First-principles data

Within SevenNet-l3i5 (machine-learned potential), Sc₃S₂ (R3̄m, #166) (uniaxially strained by +1.2% along [0001]) is found to have a total energy per atom referenced to zero strain of 0.746 meV/atom and a longitudinal stress in uniaxial tension (+) or compression (−) of 1.028 GPa.

stannite Cu2CdSnS4 (I-42m) (+1.2% uniaxial strain along [001]) was studied in r2SCAN, where its total energy per atom referenced to zero strain equals 0.413 meV/atom and its longitudinal stress in uniaxial tension (+) or compression (−) equals 0.531 GPa.

Ta₂AlC MAX phase (ε_biax = -2% in the (112̄0) plane) was studied in PET-MAD-S 1.6 (machine-learned potential), where its total energy per atom referenced to zero strain equals 10.37 meV/atom and its average of the two in-plane principal stresses (tension taken as positive) equals -6.112 GPa.

Within PET-OMat-S (machine-learned potential), Cs₂P₂SO₅ (Imm2, #44) (ε_biax = +1% in the (001) plane) is found to have a total energy per atom referenced to zero strain of 0.476 meV/atom and an average of the two in-plane principal stresses (tension taken as positive) of 0.278 GPa.

hexagonal MnCoGe (uniaxially strained by +1.5% along [112̄0]) was studied in SevenNet-0 (machine-learned potential), where its total energy per atom referenced to zero strain equals 1.572 meV/atom and its longitudinal stress in uniaxial tension (+) or compression (−) equals 2.724 GPa.

Within MEAM (force field), V₃Ni₂ (I4/mmm, #139) (uniaxially strained by +1% along [001]) is found to have a total energy per atom referenced to zero strain of 1.013 meV/atom and a longitudinal stress in uniaxial tension (+) or compression (−) of 2.572 GPa.

rhombohedral barium titanate (+2.25% [112̄0] uniaxial strain, lateral dimensions fixed) was studied in SevenNet-l3i5 (machine-learned potential), where its total energy per atom referenced to zero strain equals 4.293 meV/atom and its longitudinal stress in uniaxial tension (+) or compression (−) equals 4.368 GPa.

Within MACE-MPA-0 (machine-learned potential), RbK₂ScCl₆ (R3̄, #148) (uniaxially strained by +1.5% along [112̄0]) is found to have a total energy per atom referenced to zero strain of 0.421 meV/atom and a longitudinal stress in uniaxial tension (+) or compression (−) of 0.273 GPa.

Ga₂Al₂BP₅ (R3m, #160) (ε_biax = +1% in the (101̄0) plane) was studied in GFN1-xTB (tight binding), where its total energy per atom referenced to zero strain equals 1.814 meV/atom and its average of the two in-plane principal stresses (tension taken as positive) equals 1.449 GPa.

tantalum phosphide (TaP) (I4₁md, #109) (ε_biax = -1.6% in the (001) plane) was studied in r2SCAN+SOC, where its total energy per atom referenced to zero strain equals 10.70 meV/atom and its average of the two in-plane principal stresses (tension taken as positive) equals -6.859 GPa.

MgZnO₂ (I4₁/amd, #141) (ε_biax = -0.75% in the (001) plane) was studied in r2SCAN, where its total energy per atom referenced to zero strain equals 1.020 meV/atom and its average of the two in-plane principal stresses (tension taken as positive) equals -2.234 GPa.

Within LDA, CsNaPdH2 (I4mm) (-0.75% biaxial strain in the (001) plane) is found to have a total energy per atom referenced to zero strain of 0.316 meV/atom and an average of the two in-plane principal stresses (tension taken as positive) of -0.340 GPa.

MgYScHfO₆ (R3, #146) (ε_biax = -1.2% in the (0001) plane) was studied in LDA, where its total energy per atom referenced to zero strain equals 3.842 meV/atom and its average of the two in-plane principal stresses (tension taken as positive) equals -4.410 GPa.

Within r2SCAN+SOC, MgAg₂SiSe₄ (I4̄2m, #121) (uniaxially strained by -1.5% along [001]) is found to have a total energy per atom referenced to zero strain of 0.561 meV/atom and a longitudinal stress in uniaxial tension (+) or compression (−) of -0.467 GPa.

WO2 (Fm-3m) (-1% biaxial strain in the (001) plane) was studied in PET-MAD-S 1.6 (machine-learned potential), where its total energy per atom referenced to zero strain equals 3.616 meV/atom and its average of the two in-plane principal stresses (tension taken as positive) equals -6.048 GPa.

Y2S2Se (Immm) (+2.25% shear strain between [010] and [100]) was studied in PET-OMAD-S (machine-learned potential), where its total energy per atom referenced to zero strain equals 1.061 meV/atom and its τ equals 0.565 GPa.

Within PET-OMat-S (machine-learned potential), Al₂NP (P3m1, #156) (+1.6% biaxial strain in (112̄0), no Poisson relaxation) is found to have a total energy per atom referenced to zero strain of 6.904 meV/atom and an average of the two in-plane principal stresses (tension taken as positive) of 4.287 GPa.

rocksalt magnesium oxide (+1.5% [001]/[110] shear strain) was studied in rigid-ion Morse (force field), where its total energy per atom referenced to zero strain equals 0.703 meV/atom and its τ equals 1.577 GPa.

Within PBEsol, tetragonal PbTiO3 (P4mm) (+2% biaxial strain in the (110) plane) is found to have a total energy per atom referenced to zero strain of 5.755 meV/atom and an average of the two in-plane principal stresses (tension taken as positive) of 3.513 GPa.

H₆O₂ICl (R3m, #160) (ε_biax = -1% in the (0001) plane) was studied in optB88-vdW (remark: doubtful: it relaxed to a cell whose proportions differ from the given one's by over 8%), where its total energy per atom referenced to zero strain equals 0.224 meV/atom and its average of the two in-plane principal stresses (tension taken as positive) equals -0.302 GPa.

Within LDA, wurtzite cadmium telluride (+1% [0001] uniaxial strain, lateral dimensions fixed) is found to have a total energy per atom referenced to zero strain of 0.196 meV/atom and a longitudinal stress in uniaxial tension (+) or compression (−) of 0.782 GPa.

normal spinel magnesium aluminate (ε_biax = -1.6% in the (111) plane) was studied in PBEsol, where its total energy per atom referenced to zero strain equals 7.055 meV/atom and its average of the two in-plane principal stresses (tension taken as positive) equals -7.256 GPa.

Within r2SCAN+D3(BJ), InSiTe₃ (P3̄1m, #162) (ε_biax = +1.6% in the (0001) plane) is found to have a total energy per atom referenced to zero strain of 4.989 meV/atom and an average of the two in-plane principal stresses (tension taken as positive) of 1.544 GPa.

NbNi3 (Pmmn) (-1.6% biaxial strain in the (010) plane) was studied in PET-OMat-S (machine-learned potential), where its total energy per atom referenced to zero strain equals 7.985 meV/atom and its average of the two in-plane principal stresses (tension taken as positive) equals -6.497 GPa.